Formula, System, Theory, Remark, Result
amorphous In-Ga oxide (In:Ga = 1:2), "In atom (bonded to 5 O; to 6 O without the defect; 3.62 Å from the defect) at an O vacancy holding one H (charge +1; as H on metal; the missing O was bonded to 4 In; nearest metals In at 2.1 Å, In at 2.2 Å, In at 2.3 Å, Ga at 3.3 Å and In at 3.6 Å)", LAK on r2SCAN geometries, "such values missed their lab check, which had only other elements; a learned potential made the glass", quadrupole coupling constant C_Q of ¹¹⁵In -375 MHz
amorphous InGaZnO4 of low density (5.24 g/cm³), "In atom (bonded to 5 O; 2.85 Å from the defect) at interstitial H (charge -1; as H on metal; nearest metals In at 1.8 Å, In at 2.9 Å, Zn at 3.3 Å, In at 3.4 Å and Zn at 3.5 Å)", HSE06 on r2SCAN geometries, "such values missed their lab check, which had only other elements; a learned potential made the glass; usually not the lowest form at this charge", quadrupole coupling constant C_Q of ¹¹⁵In 313 MHz
amorphous phase of In-Ga-Zn-O with 5:1:3 cation stoichiometry, "In atom (bonded to 6 O at 2.07 to 2.61 Å), sample 2, generated by quenching, no defect introduced", HSE06 on r2SCAN geometries, "such values missed their lab check, which had only other elements; a learned potential made the glass", quadrupole coupling constant C_Q of ¹¹⁵In -296 MHz
amorphous In-Ga-Zn oxide (In:Ga:Zn = 10:1:1), "In atom (neighbours O at 2.04, 2.05, 2.10, 2.24 and 2.32 Å; nearest metal In at 3.06 Å; 2.05 Å from the defect) at an O vacancy (charge +2; the missing O was bonded to 2 In and 1 Ga; nearest metals In at 2.0 Å, In at 2.2 Å, Ga at 2.3 Å, In at 3.6 Å and Zn at 3.8 Å)", HSE06 on r2SCAN geometries, "such values missed their lab check, which had only other elements; a learned potential made the glass; includes a lasting rearrangement of the glass", quadrupole coupling constant C_Q of ¹¹⁵In -264 MHz; quadrupolar asymmetry parameter η_Q 0.61
amorphous In-Zn oxide (In:Zn = 1:2), "In atom (bonded to 6 O; 2.37 Å from the defect) at an O vacancy (charge +2; the missing O was bonded to 4 In; nearest metals In at 2.4 Å, In at 2.4 Å, In at 2.5 Å, In at 2.7 Å and Zn at 3.0 Å)", LAK on r2SCAN geometries, "such values missed their lab check, which had only other elements; a learned potential made the glass; the structure isn't a minimum in HSE06", quadrupole coupling constant C_Q of ¹¹⁵In 133 MHz
amorphous phase of In-Ga-Zn-O with 2:1:1 cation stoichiometry, "In atom (bonded to 6 O; to 5 O without the defect; 2.90 Å from the defect) at interstitial H (charge -1; as a hydroxyl; nearest metals Zn at 2.4 Å, Ga at 2.9 Å, In at 2.9 Å, In at 2.9 Å and In at 3.0 Å)", DFT-r2SCAN, "such values missed their lab check, which had only other elements; a learned potential made the glass; it may ionize in a larger cell; metals trap two of the electrons, and in HSE06 such forms are almost never as stable as charge +1", quadrupole coupling constant C_Q of ¹¹⁵In -307 MHz; quadrupolar asymmetry parameter η_Q 0.10
amorphous In-Ga-Zn oxide (In:Ga:Zn = 2:1:3), "In atom (bonded to 6 O; 3.32 Å from the defect) at an O vacancy (charge 0; the missing O was bonded to 2 In and 1 Zn; nearest metals Zn at 1.7 Å, In at 1.9 Å, In at 2.1 Å, In at 3.3 Å and Zn at 3.5 Å)", LAK on r2SCAN geometries, "such values missed their lab check, which had only other elements; a learned potential made the glass; it may ionize in a larger cell", quadrupole coupling constant C_Q of ¹¹⁵In -159 MHz
amorphous In-Ga-Zn oxide (In:Ga:Zn = 4:1:1), "In atom (bonded to 6 O at 2.05 to 2.26 Å), defect-free, quenched sample 3", LAK on r2SCAN geometries, "such values missed their lab check, which had only other elements; a learned potential made the glass", quadrupole coupling constant C_Q of ¹¹⁵In -125 MHz
amorphous phase of In-Ga-Zn-O with 1:4:1 cation stoichiometry, "In atom (neighbours O at 2.01, 2.03, 2.12, 2.17 and 2.57 Å; nearest metal Ga at 3.05 Å; 2.51 Å from the defect) at an O vacancy (charge +2; the missing O was bonded to 2 In and 1 Ga; nearest metals Ga at 2.2 Å, In at 2.5 Å, In at 2.6 Å, Ga at 3.1 Å and In at 3.4 Å)", DFT-r2SCAN, "such values missed their lab check, which had only other elements; a learned potential made the glass", quadrupole coupling constant C_Q of ¹¹⁵In 320 MHz; quadrupolar asymmetry parameter η_Q 0.47
amorphous form of In2O3, "In atom (bonded to 6 O; 2.64 Å from the defect) at interstitial H (charge -1; as a hydroxyl; nearest metals In at 2.6 Å, In at 2.7 Å, In at 2.8 Å, In at 2.9 Å and In at 3.0 Å)", LAK on r2SCAN geometries, "such values missed their lab check, which had only other elements; a learned potential made the glass; metals trap two of the electrons, and in HSE06 such forms are almost never as stable as charge +1; includes a lasting rearrangement of the glass", quadrupole coupling constant C_Q of ¹¹⁵In 172 MHz
amorphous In-Ga-O with In:Ga = 1:1, "In atom (bonded to 4 O; 3.10 Å from the defect) at an O vacancy holding two H (charge 0; as two H on metals; the missing O was bonded to 2 In and 1 Ga; nearest metals Ga at 1.9 Å, In at 2.1 Å, In at 2.2 Å, Ga at 3.6 Å and In at 3.7 Å)", HSE06 on r2SCAN geometries, "such values missed their lab check, which had only other elements; a learned potential made the glass", quadrupole coupling constant C_Q of ¹¹⁵In -355 MHz
amorphous phase of In-Ga-Zn-O with 5:1:6 cation stoichiometry, "In atom (bonded to 5 O at 2.03 to 2.21 Å), sample 4, generated by quenching, no defect introduced", r2SCAN with semicore states, "such values missed their lab check, which had only other elements; a learned potential made the glass", quadrupole coupling constant C_Q of ¹¹⁵In 422 MHz